First-principles data

orthorhombic intermetallic LaAuGaAl₂ (space group Imm2) by r2SCAN → mean Bader basin volume V_Bader of La 22.8 Å3, mean Bader basin volume V_Bader of Au 31.6 Å3, mean Bader basin volume V_Bader of Ga 20.4 Å3, mean Bader basin volume V_Bader of Al 14.4 Å3
tetragonal intermetallic Sr₃Zn₂In (space group P4/mmm) by r2SCAN → formation enthalpy -0.3 eV/atom
tetragonal intermetallic Hf₆InSn (space group P4/mmm) by r2SCAN → bulk elastic modulus 113 GPa
C18H14F4N2O2 (space group P-1) by r2SCAN+rVV10 → nitrogen 2p occupation number per atom 3.6, barycentre of the filled part of the N 2p band referenced to the valence band edge Ev -4.76 eV, fluorine 2p occupation number per atom 5.2, barycentre of the filled part of the F 2p band referenced to the valence band edge Ev -6.79 eV
tetragonal intermetallic Sc₄Ag₃Ga (space group P4/mmm) by r2SCAN → mean Bader basin volume V_Bader of Sc 12.1 Å3, mean Bader basin volume V_Bader of Ag 27.4 Å3, mean Bader basin volume V_Bader of Ga 26.2 Å3
orthorhombic intermetallic Fe₂CoPt₆ (space group Fmmm) by r2SCAN → DOS at the Fermi level (SOC included) 0.47 per eV per atom, E_coh (SOC) 5.24 eV/atom
tetragonal francium manganese bromide (Fr₂MnBr₅) (space group I4mm) by r2SCAN+U+rVV10 → me* (∥ ab) 2.0 m0
triclinic potassium mercury gold chloride (KHg₂AuCl₈) (space group P1̄) by r2SCAN+rVV10 → principal EFG component Vzz at the K site -2.85 ×10²¹ V/m², K-site field-gradient asymmetry parameter 0.27, abs(CQ) for K 4.15 MHz, position of the highest-frequency peak in the potassium NQR spectrum 2.10 MHz
orthorhombic thallium lanthanum zinc telluride (TlLaZnTe₃) (space group Cmcm) by r2SCAN+rVV10 → thallium 6s occupation number per atom 1.9, barycentre of the filled part of the Tl 6s band referenced to the valence band edge Ev -4.62 eV, thallium 6p occupation number per atom 1.1, lanthanum 5d occupation number per atom 1.9, lanthanum 4f occupation number per atom 0.2, barycentre of the filled part of the La 4f band referenced to the valence band edge Ev -1.03 eV
orthorhombic sodium gallium oxide (NaGaO₂) (space group Pbca) by r2SCAN → shortest Ga–O bond length 1.84 Å, shortest Na–O bond length 2.27 Å
triclinic magnesium tin fluoride (MgSnF₄) (space group P1̄) by HSE06 → calculated band gap Eg 4.7 eV
TiFeIrSn (space group F-43m) by r2SCAN → average Bader charge of Ti 1.43 e, average Bader charge of Fe -0.11 e, average Bader charge of Ir -1.69 e, average Bader charge of Sn 0.37 e
monoclinic cesium rubidium gold antimonide (CsRbAuSb) (space group P2₁/m) by r2SCAN+rVV10 shifted to the HSE06 gap → refractive index n (λ → ∞) 2.66, electronic part of the relative permittivity (εel) 7.09, RI at 589 nm 3.43, zero-frequency electronic birefringence Δn(0) 0.483, birefringence at 589 nm 1.233, direct absorption edge (α = 1 μm⁻¹) 1.61 eV
tetragonal lanthanum bismuth telluride (La₄Bi₂Te) (space group I4̄2d) by r2SCAN+rVV10 → colour parameter L* 61, redness (a*) -6, CIELAB b* -5, metric chroma C*ab 8
triclinic Br₄H₂Mn (space group P1̄) by HSE06 → calculated minimum vertical gap between the valence and conduction bands 4.23 eV
triclinic C₈H₈N₂O₂S₄Zn (space group P1̄) by r2SCAN+rVV10 → nitrogen 2p occupation number per atom 2.7, barycentre of the filled part of the N 2p band referenced to the valence band edge Ev -7.36 eV, hydrogen 1s occupation number per atom 0.6, barycentre of the filled part of the H 1s band referenced to the valence band edge Ev -5.70 eV, zinc 3d occupation number per atom 10, barycentre of the filled part of the Zn 3d band referenced to the valence band edge Ev -5.75 eV
orthorhombic intermetallic BaAlSn₂ (space group Cmcm) by r2SCAN → formation enthalpy -0.5 eV/atom
tetragonal potassium chromium fluoride (KCrF₃) (space group P4/mmm) by r2SCAN+U → formation enthalpy -2.8 eV/atom
monoclinic ordered MgGa₀.₅Al₀.₅ (space group C2/m) by r2SCAN → colour parameter L* 91, redness (a*) 0.00, CIELAB b* -3, metric chroma C*ab 3
CuNbO3Cl (space group P-1) by r2SCAN+U → magnetic moment per atom 0.0 μB/atom
tetragonal AsTe₄Y₅ (space group I4/mmm) by HSE06 → calculated band gap with SOC 0.00 eV
orthorhombic intermetallic CuAg₄Ga₂ (space group Cmmm) by r2SCAN → 44 component of the elastic stiffness tensor in Voigt notation 48.7 GPa, 55 component of the elastic stiffness tensor in Voigt notation 16.6 GPa, 66 component of the elastic stiffness tensor in Voigt notation 50.8 GPa
tetragonal intermetallic ZrNb (space group P4/nmm) by r2SCAN → mean Bader basin volume V_Bader of Zr 20.2 Å3, mean Bader basin volume V_Bader of Nb 21.0 Å3
monoclinic cerium vanadium fluoride (CeV₂F₈) (space group C2/m) by r2SCAN+U → volume magnetization μ0M 0.078 T, degree of spin polarisation at the Fermi energy 2 %